Relaxed structures from a DFT study of atomic Cl adsorbed on Si-terminated IrSi(011) (axes b < a < c) precovered with 4.4 PF3 per nm²

They can include metastable forms and reference structures, such as a clean host or a free molecule. Learned potentials proposed many of the starting structures, and made any amorphous part.

A slab (ClF21Ir48P7Si48), relaxed in rev-vdW-DF2 with the first 48 atoms held:
125
Lattice="13.176 0 0 -5.5698 11.9409 0 0 0 22.5" pbc="T T F"
Si 6.923 2.416 6
Si -0.296 2.818 6
Si 2.237 5.401 6
Si 8.194 5.803 6
Si -2.449 8.386 6
Si 3.507 8.788 6
Si 6.04 11.371 6
Si -1.179 11.774 6
Ir 0.398 0.6 6.788
Ir 4.62 2.107 6.788
Ir 8.888 3.585 6.788
Ir -0.066 5.092 6.788
Ir 4.201 6.571 6.788
Ir 8.423 8.078 6.788
Ir -0.485 9.556 6.788
Ir 3.737 11.063 6.788
Ir 6.696 0.194 7.05
Ir 10.963 1.672 7.05
Ir 2.009 3.179 7.05
Ir 6.277 4.657 7.05
Ir -2.677 6.164 7.05
Ir 1.59 7.643 7.05
Ir 5.812 9.15 7.05
Ir -3.096 10.628 7.05
Si 2.703 0.961 7.837
Si 8.66 1.364 7.837
Si 11.193 3.947 7.837
Si 3.973 4.349 7.837
Si 6.506 6.932 7.837
Si -0.713 7.334 7.837
Si 1.82 9.917 7.837
Si 7.777 10.319 7.837
Si 12.434 0.724 8.916
Si 5.215 1.126 8.916
Si 7.747 3.709 8.916
Si 0.528 4.111 8.916
Si 3.061 6.694 8.916
Si 9.018 7.096 8.916
Si -1.625 9.68 8.916
Si 4.331 10.082 8.916
Ir 10.131 0.415 9.704
Ir 1.222 1.894 9.704
Ir 5.444 3.401 9.704
Ir 9.712 4.879 9.704
Ir 0.758 6.386 9.704
Ir 5.025 7.864 9.704
Ir -3.929 9.371 9.704
Ir 0.339 10.849 9.704
Ir 7.531 1.493 9.898
Ir 11.787 2.973 9.89
Ir 2.853 4.488 9.901
Ir 7.111 5.968 9.899
Ir -1.84 7.482 9.9
Ir 2.412 8.947 9.897
Ir 6.649 10.45 9.9
Ir -2.266 11.933 9.895
Si 3.574 2.227 10.742
Si -1.183 5.264 10.667
Si -4.587 11.608 10.745
Si 9.431 2.704 10.77
Si 4.787 5.661 10.758
Si 7.361 8.207 10.773
Si 0.094 8.646 10.777
Si 2.662 11.194 10.769
Si 0.058 2.039 11.823
Si 6.171 2.444 11.845
Si 1.514 5.449 11.823
Si 3.846 8.123 11.843
Si 8.588 5.068 11.922
Si -3.236 8.393 11.875
Si -0.818 11.061 11.855
Si 5.269 11.39 11.853
Ir 10.91 1.83 12.427
Ir 2.184 3.199 12.438
Ir 6.864 0.245 12.515
Ir 6.25 4.848 12.499
Ir -2.538 6.202 12.507
Ir 1.585 7.818 12.518
Ir 5.968 9.202 12.5
Ir -3.115 10.782 12.485
Ir -0.486 4.239 12.643
Ir 4.191 1.265 13.179
Ir 8.339 2.886 13.152
Ir 3.593 5.784 13.226
Ir 7.967 7.254 13.191
Ir -1.038 8.789 13.167
Ir 3.319 10.256 13.203
Ir 7.446 11.807 13.183
Si 9.101 0.652 13.348
Si 1.86 1.037 13.321
Si 4.417 3.592 13.316
Si -0.276 6.506 13.287
Si 5.6 7.015 13.349
Si 8.205 9.585 13.374
Si 0.974 9.992 13.374
Si 10.487 3.991 13.644
P 12.474 0.267 15.281
P 4.291 0.714 15.317
P 7.685 2.862 15.269
P 2.779 5.541 15.273
P -1.513 8.605 15.322
P 3.628 9.751 15.325
P 7.932 6.957 15.388
F 6.159 3.007 15.685
Cl 11.057 3.98 15.663
F 11.005 0.441 15.842
F 2.358 4.104 15.773
F 1.477 6.278 15.781
F -0.085 1.582 15.89
F 5.068 9.516 15.924
F -2.276 11.568 15.891
F 5.605 0.184 16.004
F -1.351 7.202 16.032
F 2.934 8.494 15.979
F -2.904 8.993 15.959
F 6.774 6.108 16.06
F 8.015 1.592 16.151
F 9.137 6.44 16.247
F 7.653 8.282 16.204
F 8.217 3.93 16.284
F -0.581 9.406 16.313
F 3.927 1.833 16.363
F 3.129 10.807 16.381
F 7.429 11.215 16.388
F 3.733 5.904 16.469

A slab (ClF21Ir48P7Si48), relaxed in rev-vdW-DF2 with the first 48 atoms held:
125
Lattice="13.176 0 0 -5.5698 11.9409 0 0 0 22.5" pbc="T T F"
Si 6.923 2.416 6
Si -0.296 2.818 6
Si 2.237 5.401 6
Si 8.194 5.803 6
Si -2.449 8.386 6
Si 3.507 8.788 6
Si 6.04 11.371 6
Si -1.179 11.774 6
Ir 0.398 0.6 6.788
Ir 4.62 2.107 6.788
Ir 8.888 3.585 6.788
Ir -0.066 5.092 6.788
Ir 4.201 6.571 6.788
Ir 8.423 8.078 6.788
Ir -0.485 9.556 6.788
Ir 3.737 11.063 6.788
Ir 6.696 0.194 7.05
Ir 10.963 1.672 7.05
Ir 2.009 3.179 7.05
Ir 6.277 4.657 7.05
Ir -2.677 6.164 7.05
Ir 1.59 7.643 7.05
Ir 5.812 9.15 7.05
Ir -3.096 10.628 7.05
Si 2.703 0.961 7.837
Si 8.66 1.364 7.837
Si 11.193 3.947 7.837
Si 3.973 4.349 7.837
Si 6.506 6.932 7.837
Si -0.713 7.334 7.837
Si 1.82 9.917 7.837
Si 7.777 10.319 7.837
Si 12.434 0.724 8.916
Si 5.215 1.126 8.916
Si 7.747 3.709 8.916
Si 0.528 4.111 8.916
Si 3.061 6.694 8.916
Si 9.018 7.096 8.916
Si -1.625 9.68 8.916
Si 4.331 10.082 8.916
Ir 10.131 0.415 9.704
Ir 1.222 1.894 9.704
Ir 5.444 3.401 9.704
Ir 9.712 4.879 9.704
Ir 0.758 6.386 9.704
Ir 5.025 7.864 9.704
Ir -3.929 9.371 9.704
Ir 0.339 10.849 9.704
Ir 7.53 1.492 9.902
Ir 11.786 2.973 9.889
Ir 2.854 4.489 9.898
Ir 7.112 5.97 9.899
Ir -1.839 7.484 9.9
Ir 2.412 8.948 9.904
Ir 6.648 10.449 9.902
Ir -2.264 11.934 9.895
Si 3.578 2.228 10.741
Si -1.184 5.266 10.664
Si 4.788 5.661 10.749
Si -4.587 11.606 10.745
Si 9.429 2.705 10.774
Si 7.358 8.21 10.778
Si 0.097 8.644 10.782
Si 2.66 11.197 10.776
Si 0.057 2.045 11.821
Si 1.498 5.451 11.817
Si 3.844 8.13 11.839
Si 6.176 2.44 11.85
Si 8.592 5.065 11.925
Si -3.245 8.398 11.876
Si -0.811 11.064 11.855
Si 5.275 11.395 11.857
Ir 10.909 1.832 12.428
Ir 2.191 3.204 12.431
Ir 6.871 0.242 12.536
Ir 6.256 4.843 12.493
Ir -2.538 6.208 12.505
Ir 1.58 7.812 12.54
Ir 5.974 9.215 12.518
Ir -3.112 10.787 12.485
Ir -0.491 4.24 12.638
Ir 4.2 1.27 13.184
Ir 8.346 2.884 13.167
Ir 3.6 5.788 13.18
Ir 7.971 7.26 13.19
Ir -1.043 8.796 13.155
Ir 3.323 10.243 13.213
Ir 7.454 11.828 13.195
Si 1.872 1.04 13.292
Si 4.417 3.595 13.321
Si -0.281 6.506 13.304
Si 5.611 7.01 13.316
Si 9.111 0.644 13.36
Si 8.201 9.598 13.389
Si 0.973 9.993 13.382
Si 10.486 4.002 13.645
P 2.789 5.636 15.238
P 12.557 0.414 15.289
P 4.221 0.79 15.343
P 7.703 2.819 15.287
P -1.547 8.658 15.308
P 3.699 9.629 15.297
P 7.914 6.932 15.383
F 1.821 4.454 15.62
F 6.186 2.998 15.714
Cl 11.092 4.053 15.655
F 4.307 8.225 15.722
F 11.167 0.902 15.846
F 0.238 1.623 15.844
F 1.943 6.794 15.898
F -2.962 9.021 15.91
F -2.376 11.68 15.933
F 6.793 6.015 16.025
F 5.499 0.293 16.113
F 8 1.507 16.127
F -1.348 7.284 16.064
F 7.554 8.234 16.209
F 4.667 10.49 16.185
F 3.818 1.974 16.306
F 8.276 3.834 16.335
F 9.127 6.461 16.257
F -0.666 9.523 16.29
F 2.474 9.623 16.295
F 3.834 5.447 16.401
F 7.343 11.325 16.429

A slab (ClF21Ir48P7Si48), relaxed in rev-vdW-DF2 with the first 48 atoms held:
125
Lattice="13.176 0 0 -5.5698 11.9409 0 0 0 22.5" pbc="T T F"
Si 6.923 2.416 6
Si -0.296 2.818 6
Si 2.237 5.401 6
Si 8.194 5.803 6
Si -2.449 8.386 6
Si 3.507 8.788 6
Si 6.04 11.371 6
Si -1.179 11.774 6
Ir 0.398 0.6 6.788
Ir 4.62 2.107 6.788
Ir 8.888 3.585 6.788
Ir -0.066 5.092 6.788
Ir 4.201 6.571 6.788
Ir 8.423 8.078 6.788
Ir -0.485 9.556 6.788
Ir 3.737 11.063 6.788
Ir 6.696 0.194 7.05
Ir 10.963 1.672 7.05
Ir 2.009 3.179 7.05
Ir 6.277 4.657 7.05
Ir -2.677 6.164 7.05
Ir 1.59 7.643 7.05
Ir 5.812 9.15 7.05
Ir -3.096 10.628 7.05
Si 2.703 0.961 7.837
Si 8.66 1.364 7.837
Si 11.193 3.947 7.837
Si 3.973 4.349 7.837
Si 6.506 6.932 7.837
Si -0.713 7.334 7.837
Si 1.82 9.917 7.837
Si 7.777 10.319 7.837
Si 12.434 0.724 8.916
Si 5.215 1.126 8.916
Si 7.747 3.709 8.916
Si 0.528 4.111 8.916
Si 3.061 6.694 8.916
Si 9.018 7.096 8.916
Si -1.625 9.68 8.916
Si 4.331 10.082 8.916
Ir 10.131 0.415 9.704
Ir 1.222 1.894 9.704
Ir 5.444 3.401 9.704
Ir 9.712 4.879 9.704
Ir 0.758 6.386 9.704
Ir 5.025 7.864 9.704
Ir -3.929 9.371 9.704
Ir 0.339 10.849 9.704
Ir 7.537 1.515 9.903
Ir -1.38 2.983 9.897
Ir 2.85 4.498 9.914
Ir 7.098 5.963 9.909
Ir -1.839 7.466 9.896
Ir 2.421 8.95 9.895
Ir 6.647 10.448 9.897
Ir -2.272 11.929 9.876
Si 3.513 2.284 10.693
Si 0.095 8.631 10.749
Si 2.682 11.194 10.737
Si 9.466 2.684 10.765
Si -1.126 5.224 10.771
Si 4.801 5.634 10.796
Si 7.347 8.21 10.767
Si -4.622 11.651 10.762
Si 3.868 8.086 11.85
Si -3.217 8.406 11.846
Si -0.809 11.023 11.825
Si 5.32 11.414 11.846
Si 0.09 2.137 11.882
Si 6.133 2.516 11.878
Si 8.523 5.122 11.858
Si 1.459 5.431 11.878
Ir -3.127 10.793 12.438
Ir 6.875 0.249 12.452
Ir 10.96 1.873 12.495
Ir 2.164 3.235 12.55
Ir -2.515 6.231 12.491
Ir 1.567 7.83 12.487
Ir 5.983 9.204 12.514
Ir 6.271 4.841 12.6
Ir 4.207 1.272 12.667
Ir 3.634 5.798 13.14
Ir 8.31 2.833 13.211
Ir -0.5 4.3 13.198
Ir 8.006 7.26 13.199
Ir -1.042 8.857 13.196
Ir 3.323 10.249 13.156
Ir 7.463 11.825 13.181
Si 9.116 0.628 13.258
Si 10.319 4.038 13.33
Si 8.223 9.59 13.324
Si 0.988 10.02 13.325
Si 1.935 1.038 13.363
Si -0.298 6.631 13.368
Si 5.646 7.017 13.37
Si 4.428 3.519 13.615
P 3.01 5.928 15.251
P 8.269 6.696 15.316
P -1.582 9.264 15.295
P 3.539 9.89 15.322
P 7.894 2.463 15.372
P -0.487 3.911 15.381
P 7.155 11.767 15.375
Cl 4.559 2.986 15.642
F 6.983 1.263 15.84
F 9.283 5.585 15.81
F 2.06 7.087 15.757
F -2.943 9.906 15.769
F 2.255 4.76 15.98
F 4.428 8.758 15.967
F -0.64 10.297 16.031
F 11.749 0.79 16.138
F 0.46 2.893 16.117
F 11.339 3.467 16.074
F 7.012 6.229 16.145
F 6.761 10.416 16.104
F 0.84 0.122 16.237
F 9.165 2.039 16.206
F 2.239 9.681 16.199
F 4.1 11.101 16.161
F -0.264 5.178 16.298
F 4.153 6.118 16.313
F 8.731 7.826 16.311
F 7.396 3.575 16.358
F -1.507 8.105 16.364

A slab (F21Ir48P7Si48), relaxed in rev-vdW-DF2 with the first 48 atoms held:
124
Lattice="13.176 0 0 -5.5698 11.9409 0 0 0 22.5" pbc="T T F"
Si 6.923 2.416 6
Si -0.296 2.818 6
Si 2.237 5.401 6
Si 8.194 5.803 6
Si -2.449 8.386 6
Si 3.507 8.788 6
Si 6.04 11.371 6
Si -1.179 11.774 6
Ir 0.398 0.6 6.788
Ir 4.62 2.107 6.788
Ir 8.888 3.585 6.788
Ir -0.066 5.092 6.788
Ir 4.201 6.571 6.788
Ir 8.423 8.078 6.788
Ir -0.485 9.556 6.788
Ir 3.737 11.063 6.788
Ir 6.696 0.194 7.05
Ir 10.963 1.672 7.05
Ir 2.009 3.179 7.05
Ir 6.277 4.657 7.05
Ir -2.677 6.164 7.05
Ir 1.59 7.643 7.05
Ir 5.812 9.15 7.05
Ir -3.096 10.628 7.05
Si 2.703 0.961 7.837
Si 8.66 1.364 7.837
Si 11.193 3.947 7.837
Si 3.973 4.349 7.837
Si 6.506 6.932 7.837
Si -0.713 7.334 7.837
Si 1.82 9.917 7.837
Si 7.777 10.319 7.837
Si 12.434 0.724 8.916
Si 5.215 1.126 8.916
Si 7.747 3.709 8.916
Si 0.528 4.111 8.916
Si 3.061 6.694 8.916
Si 9.018 7.096 8.916
Si -1.625 9.68 8.916
Si 4.331 10.082 8.916
Ir 10.131 0.415 9.704
Ir 1.222 1.894 9.704
Ir 5.444 3.401 9.704
Ir 9.712 4.879 9.704
Ir 0.758 6.386 9.704
Ir 5.025 7.864 9.704
Ir -3.929 9.371 9.704
Ir 0.339 10.849 9.704
Ir 7.533 1.496 9.9
Ir -1.385 2.988 9.895
Ir 2.855 4.49 9.905
Ir 7.111 5.973 9.903
Ir -1.84 7.48 9.912
Ir 2.414 8.952 9.902
Ir 6.653 10.45 9.905
Ir -2.266 11.935 9.904
Si -1.176 5.266 10.705
Si 3.573 2.233 10.756
Si 9.445 2.696 10.765
Si 4.787 5.664 10.765
Si 7.362 8.216 10.79
Si 0.096 8.65 10.789
Si 2.661 11.197 10.765
Si -4.58 11.608 10.762
Si 0.089 2.098 11.827
Si 1.516 5.47 11.825
Si 3.864 8.133 11.843
Si 5.307 11.404 11.842
Si 6.179 2.462 11.85
Si 8.571 5.135 11.873
Si -3.235 8.449 11.884
Si -0.809 11.08 11.869
Ir 6.881 0.257 12.52
Ir 10.949 1.858 12.468
Ir 2.205 3.233 12.469
Ir 6.263 4.868 12.509
Ir 1.6 7.845 12.538
Ir 5.985 9.221 12.533
Ir -3.11 10.826 12.539
Ir -2.532 6.257 12.576
Ir -0.476 4.29 12.74
Ir 4.22 1.295 13.197
Ir 8.336 2.877 13.157
Ir 3.608 5.807 13.219
Ir 7.99 7.289 13.207
Ir -1.033 8.831 13.182
Ir 3.346 10.264 13.212
Ir 7.459 11.864 13.214
Si 9.117 0.647 13.315
Si 1.88 1.079 13.346
Si 4.442 3.619 13.344
Si -0.242 6.56 13.312
Si 10.404 4.041 13.375
Si 5.623 7.029 13.366
Si 8.203 9.63 13.432
Si 1 10.014 13.405
P 12.416 0.607 15.223
P 7.874 2.788 15.322
P 2.785 5.593 15.269
P -1.488 8.694 15.343
P 3.875 9.752 15.283
P 4.321 0.826 15.351
P 8.051 6.855 15.374
F -0.283 2.062 15.617
F 2.035 4.266 15.678
F 10.945 0.74 15.804
F 5.323 10.031 15.846
F 6.462 3.139 15.939
F 1.717 6.587 15.876
F 3.765 8.291 15.872
F 7.023 5.844 16.026
F -2.887 9.054 15.978
F -2.271 11.744 15.996
F 5.623 0.303 16.064
F 8.101 1.431 16.105
F 9.343 6.36 16.122
F -1.27 7.314 16.09
F 4.003 2.025 16.327
F 8.758 3.681 16.277
F 7.712 8.079 16.315
F -0.581 9.549 16.312
F 3.069 10.486 16.422
F 3.819 5.62 16.456
F 7.482 11.796 16.456
